Computed values

Formula	Space group	Case	Functional	Remark	Result
alpha-quartz SiO2	P3221, #154	point defect Nb_Si, net spin 1 μB at charge 0 and 2 μB at charge -1	HSE06 + one-dimensional multiphonon theory	other routes probably dominate; such values missed their lab check badly, and real capture can be far faster	direct multiphonon capture cross-section at 300 K (electron capture at charge 0) 6.8e-19 cm²; direct multiphonon capture cross-section at 150 K (electron capture at charge 0) 1.1e-18 cm²; direct multiphonon capture cross-section at 450 K (electron capture at charge 0) 5e-19 cm²; direct multiphonon capture coefficient at 300 K (electron capture at charge 0) 1.1e-11 cm³/s; activation energy of the capture cross-section near 300 K (electron capture at charge 0) -0.02 eV
decomposition of adsorbed Ti(HF)NF to adsorbed TiNF and adsorbed HF on N/Ti-terminated TiN(100)	-	-	optB88-vdW//rev-vdW-DF2	the same calculation in rev-vdW-DF2 missed its lab check; freeing the products takes more than this barrier; a reactant or product has no intact minimum	activation barrier from the adsorbed reactant 0.28 eV
amorphous InGaZnO4 surface with OH at an areal density of 6.9 nm⁻²	-	C atom (in C6H17N2OZr; bonded to 3 H and N; one of 2 alike) of the adsorbed product of the step O-Zr(NEtMe)3* + H2O → O-Zr(NEtMe)2(OH)* + HNEtMe (earlier: Zr(NEtMe)4 binds at O-H and loses NEtMe as HNEtMe), coverage 0.86 per nm²	r²SCAN ΔSCF on r²SCAN+rVV10 geometries	its lab check passed, but had no case like this; one small patch, and a learned potential made the glass; the surface is metastable, as it has a lower form; the product may have lower forms	core-level C 1s binding energy (from the vacuum level of the adsorbate-free surface, calibrated to one measured line) 290.48 eV
clean RuAl(110) surface	-	surface Ru atom (bonded to H, 6 Al and 4 Ru, and to 2 C of the adsorbate; 0.2 Å above the adsorbate-free surface's top heavy atom) beside intact adsorbed acetylacetone (enol), coverage 1.00 per nm²	r²SCAN on r²SCAN+rVV10 geometries	-	Bader charge of Ru (ground state) -1.41 e; Bader charge of Ru (with the core hole, counting its charge) -1.30 e
one In interstitial in porous carbon-doped oxide (SiCOH) with a methyl-to-Si ratio of 2/3	-	charge 0, mean over cells' lowest sites	r2SCAN meta-GGA	not checked against measurements; the glass is a bond-switching model	solution energy (against bulk In) 2.00 eV; solution energy (against a free In atom) -0.39 eV
HfO2(001) (monoclinic, hydroxylated, 7.6 bridging OH/nm²)	-	band of the umbrella of CH3 bonded to Si (3 modes per cell) at the reacting site after the step O-H* + SiMe3(NMe2) → O-SiMe3* + HNMe2, 1.1 nm² cell	r²SCAN+rVV10	such values missed their lab check in r2SCAN+rVV10; the product may have lower forms	harmonic wavenumber of the band's lowest mode 1250 cm-1; harmonic wavenumber of the band's highest mode 1263 cm-1; harmonic wavenumber (as seen by a field normal to the surface) 1262 cm-1; harmonic wavenumber (as seen by a field parallel to the surface) 1253 cm-1
Pd(111) slab, initially bare, with H surface coverage of 15.3 atoms per square nanometre	-	reaction H(g) → H(surface), 0.79 nm² cell	RPBE//r²SCAN+rVV10	r2SCAN+rVV10 missed its lab check; its electronic state is in doubt; r2SCAN+rVV10's magnetism here may be an artefact	mean reaction energy (from zero up to this coverage) -2.59 eV
Cu	Fm-3m	step along [1-10] on the (110) surface, unreconstructed, one layer high, from the vicinal (5 5 -1) surface with terraces 8.9 Å wide	GGA-PBEsol	rough, as it depends on the slab's thickness; such dipoles came out smaller than the few measured ones	step dipole moment per period (positive if it lowers the work function) -0.016 D
bare Ru(0001) slab	-	(2,4-dimethylpentadienyl)(ethylcyclopentadienyl)ruthenium adsorbed on a full inhibitor layer of butanethiol (bound by BuSH → C4H9S* + ½ H2; 5.7 per nm²), 1.57 nm² cell, gas at 10 Pa	transition-state theory on r²SCAN+rVV10	not checked against measurements; with estimated vibrations	log10 of the equilibrium fractional coverage by the intact molecule, ignoring reactions (250 °C) -10.7
CH3N(CH3)CH2CHN(CH)CH3/CoAl(110) with mixed Al/Co termination	-	-	optB88-vdW//rev-vdW-DF2	the same calculation in rev-vdW-DF2 missed its lab check	formation energy (against CH4(g), NH3(g) and H2(g)) 5.03 eV
BH2N(C(CH3)(NCH3))(CH3) on Rh(111)	-	-	optB88-vdW//rev-vdW-DF2	the same calculation in rev-vdW-DF2 missed its lab check	adsorption energy (negative if bound) -2.69 eV; formation energy (against BH3(g), NH3(g), CH4(g) and H2(g)) 0.40 eV
the reaction CH2C(O)CC(CH)O* → CH2C(O)CC(C)O* + H* on Mo(110)	-	-	harmonic transition-state theory on r²SCAN+rVV10//rev-vdW-DF2	the same calculation in rev-vdW-DF2 missed its lab check on barriers	log10 of the forward rate constant in s⁻¹ (200 °C) 4.4; log10 of the forward rate constant in s⁻¹ (300 °C) 5.8; log10 of the forward rate constant in s⁻¹ (400 °C) 6.9; log10 of the backward rate constant in s⁻¹ (300 °C, per site at unit coverages) 1.6
one hydrogen atom introduced into the amorphous MoN structure	-	in one cell, at the highest saddle of the easiest endless path, with nearby atoms N 1.63, Mo 1.76, Mo 1.95, Mo 2.18 Å away	r2SCAN meta-GGA	a learned potential made the glass	Bader charge of H -0.23 e; rough partial volume of H 1.7 Å³; largest displacement of a host atom (one of N) 0.16 Å
Si	-	point defect Co_Si, charge -2, spin 3/2, about Td symmetry, nucleus: Si with 1 Co at 2.31 Å and 3 Si at 2.34 to 2.35 Å, 2.31 Å from the atom with the most spin, mean of 4 alike	r²SCAN on HSE06 geometries	sensitive to the k-mesh	net spin on the atom (in its Voronoi cell) 0.098 electrons
initially unpassivated InP(110) with fluorine adsorbed to an areal density of 5.4 atoms/nm²	-	removal of one surface atom as In(g), 1.47 nm² cell	RPBE//r²SCAN+rVV10	not checked against measurements; a rebuilt layer, which a real surface needn't reach; an upper bound	removal energy (at the easiest site found, with any ligands taken from the surface) 4.13 eV
NiSi	Pnma	Pt on Si's site, rich limits set by the pure elements or spontaneous vacancies, ignoring other compounds	optB86b-vdW on r²SCAN geometries	not checked against measurements; may not be converged with the cell's size	solution energy (Ni-rich, Pt from bulk Pt) 0.21 eV; solution energy (Si-rich, Pt from bulk Pt) 1.19 eV
amorphous ternary oxide containing gallium and zinc in a mole ratio of 1 to 1	-	nearest metal to an H on metal at interstitial H (charge -1)	LAK ΔSCF on r²SCAN geometries	not checked against measurements; a learned potential made the glass; without the cell's charged background, about 0.2 eV higher per unit of positive charge; some sites include a lasting rearrangement of the glass; most sites probably have a lower form	core-level Zn 2p binding-energy shift (relative to its element's mean in the defect-free film, mean over 6 sites where that is Zn) -0.03 eV; core-level Zn 2p binding-energy shift (relative to its element's mean in the defect-free film, lowest of 6 sites where that is Zn) -0.51 eV; core-level Zn 2p binding-energy shift (relative to its element's mean in the defect-free film, highest of 6 sites where that is Zn) 0.44 eV
In-Ga-Zn oxide (amorphous, 4:2:3 metal atomic ratio)	-	O atom (bonded to 2 In and 2 Ga; to 2 In and 1 Ga without the defect; 3.41 Å from the defect) at an O vacancy (charge 0; the missing O was bonded to 1 In, 1 Ga and 1 Zn; nearest metals Ga at 1.5 Å, In at 1.7 Å, Zn at 2.3 Å, In at 3.2 Å and Zn at 3.4 Å)	HSE06 on r²SCAN geometries	such values missed their lab check; a learned potential made the glass	quadrupole coupling C_Q of ¹⁷O 2.38 MHz
gas-phase reaction Al(CH3CH(CH2)CH3)2(CH3) → Al(CH3CH(CH2)CH3)(CH3)2 + CH3CHCH2	-	-	rev-vdW-DF2//PBE0-D3(BJ)	not checked against measurements	reaction enthalpy at 298 K 73.2 kJ/mol
the gas-phase reaction WCl5 + Si(OCH3)(OSiH3)3 → W(CH3O)Cl4 + SiCl(OSiH3)3	-	second reactant: a molecular model of a methoxy group; surface modeled: silica	r²SCAN-D4//ωB97X-D3(BJ)	not checked against measurements; strong spin-orbit coupling is left out	activation enthalpy at 298 K (from separated reactants, doublet path) 22.2 kJ/mol
beta-Si3N4 (0001) surface bearing 6.0 NH2 and 6.0 NH per nm²	-	etch step (*N)2SiF2 + HCl(g) → (*N)SiClF2 + *NH (HCl breaking the Si-N back bond; once the site has reacted with 1 HF; the site also has a dative bond to *NH2), 1.50 nm² cell	r²SCAN+rVV10	-	Bader charge of the reacting N atom at the transition state -2.26 e; Bader charge of the reacting Si atom at the transition state 3.26 e; Bader charge of the reacting Cl atom at the transition state -0.48 e; Bader charge of the reacting H atom at the transition state 0.38 e
single B-for-Al substitution 4.9 Å under the mixed Al–Sc termination of Al3Sc(111)	-	-	rev-vdW-DF2	this method missed its lab check on pure metals	substitution energy (B taken from gaseous BH3 minus 3/2 H2, Al returned to solid Al) 0.97 eV
antipolar orthorhombic (Pbca) ZrO2 with Lu on 3.12% of the cation sites and Ta on 3.12% of the cation sites	-	stress-free, one quasi-random Zr30LuTaO64 cell	HSE06 on r²SCAN+rVV10 geometries	not checked against measurements	highest filled level relative to the polar Pca21 phase's (aligned at the anions) -0.13 eV; lowest empty level relative to the polar Pca21 phase's (aligned at the anions) -0.13 eV
free-standing (110) slab of polar orthorhombic (Pca21) ZrO2 with 8 cation layers	-	polar axis c, with 1 NH3 taken up on each face per 37 Å² cell	r²SCAN+rVV10	not checked against measurements	mean bond length in cation layer 1 (counted from the surface, mean of both faces) 2.102 Å; mean bond length in cation layer 2 (counted from the surface, mean of both faces) 2.143 Å; mean bond length in cation layer 3 (counted from the surface, mean of both faces) 2.143 Å; mean bond length in cation layer 4 (counted from the surface, mean of both faces) 2.147 Å